DFT results

crystal; space group; method; E_form [eV per atom]
RbK3Na2As2; P3m1; r2SCAN meta-GGA; -0.5
Hg3Zn2SeTe4; R3m; HSE06 hybrid DFT; -0.4
Ge5 S4 Se2 Sn1; P-3m1; r2SCAN meta-GGA; -0.2
Be1 Hg1 S2; R3m; PET-MAD-S 1.6 (machine-learned potential); -0.6
Cs1 Rb3 S2; P-4m2; HSE06 hybrid DFT; -1.1
Ni2 Pt1 W1; I-4m2; r²SCAN+rVV10; -0.2
CdSbS2Br; C2/m; DFT-LDA; -0.7
Ba2 O5 Y2; C2/m; r²SCAN+D3(BJ)-ATM; -3.4